amorphous Ga2O3, Ga atom (with a share of the trapped electrons; neighbours O at 1.94, 1.97, 2.01 and 2.04 Å; nearest metal Ga at 2.52 Å; 1.43 Å from the defect) at an O vacancy (charge 0; the missing O was bonded to 3 Ga; nearest metals Ga at 1.4 Å, Ga at 1.7 Å, Ga at 2.3 Å, Ga at 3.3 Å and Ga at 3.4 Å) / r²SCAN (remark: a learned potential made the glass; includes a lasting rearrangement of the glass) / change in s-orbital occupation in the atomic sphere relative to the same atom in the defect-free structure: 0.05
amorphous oxide of Ga and Zn in the atomic ratio 5:1, Ga atom (with a share of the trapped electrons; neighbours O at 1.92, 1.92, 1.93 and 2.33 Å; nearest metal Ga at 2.41 Å; 1.76 Å from the defect) at an O vacancy (charge 0; the missing O was bonded to 3 Ga and 1 Zn; nearest metals Ga at 1.4 Å, Ga at 1.8 Å, Zn at 2.6 Å, Ga at 2.8 Å and Ga at 3.5 Å) / r²SCAN (remark: a learned potential made the glass; includes a lasting rearrangement of the glass) / change in s-orbital occupation in the atomic sphere relative to the same atom in the defect-free structure: 0.11
amorphous In-Ga-Zn oxide (In:Ga:Zn = 10:1:1), In atom (with a share of the trapped electrons; neighbours O at 2.06, 2.15, 2.30 and 2.40 Å; H at 1.75 Å; nearest metal Ga at 3.24 Å; 1.75 Å from the defect) at an O vacancy with one H 2.7 Å away (charge -1; as H on metal; the missing O was bonded to 3 In; the metals nearest to the vacant site are Ga at 1.6 Å, In at 2.1 Å, In at 2.1 Å, In at 2.2 Å and In at 3.9 Å) / r²SCAN (remark: a learned potential made the glass; it may ionize in a larger cell; metals trap two of the electrons, and in HSE06 such forms are almost never as stable as charge +1) / change in s-orbital occupation in the atomic sphere relative to the same atom in the defect-free structure: 0.11
amorphous oxide of Ga and Zn in the atomic ratio 1:1, Ga atom (with a share of the trapped electrons; neighbours O at 1.85, 1.87 and 2.02 Å; nearest metal Ga at 2.55 Å; 1.7 Å from the defect) at an O vacancy (charge 0; the missing O was bonded to 2 Ga and 1 Zn; nearest metals Ga at 1.5 Å, Ga at 1.7 Å, Ga at 3.5 Å, Ga at 3.6 Å and Zn at 3.6 Å) / r²SCAN (remark: a learned potential made the glass; includes a lasting rearrangement of the glass) / change in s-orbital occupation in the atomic sphere relative to the same atom in the defect-free structure: 0.08
amorphous oxide of In and Zn in the atomic ratio 5:1, In atom (with a share of the trapped electrons; neighbours O at 2.20, 2.24, 2.25 and 2.26 Å; nearest metal In at 2.98 Å; 2.81 Å from the defect) at interstitial H (charge -1; as a hydroxyl; nearest metals Zn at 2.5 Å, Zn at 2.7 Å, In at 2.8 Å, In at 2.8 Å and In at 2.9 Å) / r²SCAN (remark: a learned potential made the glass; it may ionize in a larger cell; metals trap two of the electrons, and in HSE06 such forms are almost never as stable as charge +1) / change in s-orbital occupation in the atomic sphere relative to the same atom in the defect-free structure: 0.13
amorphous oxide of Ga and Zn in the atomic ratio 1:2, Zn atom (with a share of the trapped electrons; neighbours O at 1.91, 2.05 and 2.31 Å; nearest metal Zn at 2.34 Å; 4.9 Å from the defect) at interstitial H (charge -1; as a hydroxyl; nearest metals Zn at 2.4 Å, Zn at 2.4 Å, Zn at 2.4 Å, Zn at 2.7 Å and Ga at 2.9 Å) / r²SCAN (remark: a learned potential made the glass; it may ionize in a larger cell; metals trap two of the electrons, and in HSE06 such forms are almost never as stable as charge +1; includes a lasting rearrangement of the glass) / change in s-orbital occupation in the atomic sphere relative to the same atom in the defect-free structure: 0.06
amorphous oxide of In and Zn in the atomic ratio 1:1, In atom (with a share of the trapped electrons; neighbours O at 2.16, 2.18, 2.23, 2.24 and 2.25 Å; nearest metal Zn at 2.92 Å; 1.94 Å from the defect) at an O vacancy with one H 3.4 Å away (charge -1; as H on metal; the missing O was bonded to 3 In and 1 Zn; the metals nearest to the vacant site are Zn at 1.6 Å, In at 1.9 Å, In at 1.9 Å, In at 2.8 Å and In at 3.4 Å) / r²SCAN (remark: a learned potential made the glass; it may ionize in a larger cell; metals trap two of the electrons, and in HSE06 such forms are almost never as stable as charge +1) / change in s-orbital occupation in the atomic sphere relative to the same atom in the defect-free structure: 0.06
amorphous In-Zn oxide (In:Zn = 2:1), In atom (with a share of the trapped electrons; neighbours O at 2.15, 2.17, 2.19 and 2.33 Å; nearest metal In at 2.78 Å; 1.99 Å from the defect) at an O vacancy holding one H (charge -1; as H on metal; the missing O was bonded to 2 In and 1 Zn; nearest metals In at 1.4 Å, In at 2.0 Å, Zn at 3.1 Å, Zn at 3.2 Å and In at 3.7 Å) / r²SCAN (remark: a learned potential made the glass; metals trap two of the electrons, and in HSE06 such forms are almost never as stable as charge +1; includes a lasting rearrangement of the glass) / change in s-orbital occupation in the atomic sphere relative to the same atom in the defect-free structure: 0.12